Calculated properties

| compound | case | theory | remark | energy of the transition state with respect to the separated reactants [eV] | surface reaction barrier starting from the adsorbed state [eV] |
|---|---|---|---|---|---|
| a-HfO2 with a surface OH coverage of 6.7 per nm² | reaction [C2H3O2]* + HfCpCl3 → Cl* + [C2H3O2]Hf(C5H5)Cl2* (HfCpCl3 = trichloro(cyclopentadienyl)hafnium) at a full inhibitor layer of acetic acid (bound by AcOH + OH* → C2H3O2* + H2O; 6.7 per nm²), less one molecule per cell,, 1.19 nm² of surface per supercell | rev-vdW-DF2//r2SCAN+rVV10 | not checked against measurements; an unconfirmed saddle; one patch of a glass that a learned potential made; other bonds change too | 0.31 | 1.26 |